Computed values

We ran r2SCAN+rVV10 on C12H12BIN8Pb in P-1 and found that its rate of change of the band gap with pressure is -140 meV/GPa, its calculated ∂Eg/∂(ln V) is 1.66 eV, its calculated rate of change of the minimum vertical gap with the natural logarithm of volume is 2.26 eV and its hydrostatic bulk modulus is 11.8 GPa.
We ran r2SCAN+rVV10 on YSc6Te8 in Fm-3m (remark: metallic, and in good metals electrons carry most of the heat) and found that its B/G ratio is 1.61, its longitudinal wave speed cL is 4.43 km/s, its speed of sound (transverse waves) is 2.58 km/s, its mean sound speed is 2.87 km/s, its T_Debye is 285 K and its minimum lattice thermal conductivity is 0.60 W m-1 K-1.
When copper(II) tantalate in Immm is calculated with r2SCAN+U, the maximum spin moment within an atomic sphere is 0.70 Bohr magnetons.
When LaMgPt2P2 in P-3m1 is calculated with DFT (r2SCAN), the calculated energy gap including spin-orbit interaction is 0.00 eV.